First-principles data

DFT (r2SCAN) gives Co₂Ni₂Zn [I4/mmm] a density of 9.03 g/cm³, an energy above competing phases of 38 meV/atom, a cohesive energy of 4.12 eV/atom and a states at Fermi level of 0.57 per eV per atom. r2SCAN+rVV10 gives Na₂Zn₅S₆ [P4̄m2] a density of 3.75 g/cm³, an energy above competing phases of 27 meV/atom and a cohesive energy of 3.27 eV/atom. DFT (r2SCAN) gives Ca4NiAu7 [P1] a density of 10.21 g/cm³, an energy above competing phases of 47 meV/atom, a cohesive energy of 3.76 eV/atom and a states at Fermi level of 0.32 per eV per atom. r2SCAN+rVV10 predicts that RbLa₄InTe₄ [C2/m] has a density of 5.72 g/cm³, an energy above competing phases of 27 meV/atom, a cohesive energy of 4.59 eV/atom and a states at Fermi level of 0.30 per eV per atom. r2SCAN+rVV10 predicts that InAlN₂ [Pna2₁] has a density of 5.57 g/cm³, an energy above competing phases of 10 meV/atom and a cohesive energy of 4.90 eV/atom. DFT (r2SCAN) predicts that RaWS4 [I41/acd] has a density of 4.42 g/cm³, an energy above competing phases of -19 meV/atom and a cohesive energy of 4.81 eV/atom. DFT (r2SCAN) predicts that NaLuCl4 [Pbcn] has a density of 3.37 g/cm³, an energy above competing phases of 6 meV/atom and a cohesive energy of 4.18 eV/atom. DFT (r2SCAN) predicts that AcSn₃ [Pm3̄m] has a density of 8.16 g/cm³, a cohesive energy of 3.82 eV/atom and a states at Fermi level of 0.68 per eV per atom. r2SCAN+rVV10 gives In₂SbSe₂ [C2/m] a density of 5.99 g/cm³, an energy above competing phases of 1 meV/atom and a cohesive energy of 3.22 eV/atom. r2SCAN+rVV10 predicts that Ta₂WMo₂O₁₄ [R3̄m] has a density of 5.64 g/cm³, an energy above competing phases of 29 meV/atom and a cohesive energy of 6.55 eV/atom. DFT (r2SCAN) predicts that Nd₃GdAl₄O₁₂ [Pm] has a density of 7.01 g/cm³ and an energy above competing phases of 4 meV/atom. DFT (PBEsol) predicts that ZrTi₄N₅ [I4/m] has a density of 5.95 g/cm³, an energy above competing phases of 47 meV/atom and a states at Fermi level of 0.42 per eV per atom. r2SCAN+rVV10 predicts that Pt₂B [P3̄m1] has a density of 17.02 g/cm³, an energy above competing phases of 102 meV/atom, a cohesive energy of 6.35 eV/atom and a states at Fermi level of 0.30 per eV per atom. DFT (r2SCAN) gives Sc₉Co₄Ga₂Ge [P4/mmm] a density of 4.94 g/cm³, an energy above competing phases of 67 meV/atom, a cohesive energy of 4.49 eV/atom and a states at Fermi level of 0.43 per eV per atom. DFT (r2SCAN) predicts that BaSiSeS₂ [Pnma] has a density of 4.01 g/cm³ and a cohesive energy of 4.46 eV/atom. DFT (r2SCAN) gives Ti3Mo2Au3C4 [P63/mmc] a density of 10.69 g/cm³, an energy above competing phases of 43 meV/atom, a cohesive energy of 6.00 eV/atom and a states at Fermi level of 0.47 per eV per atom.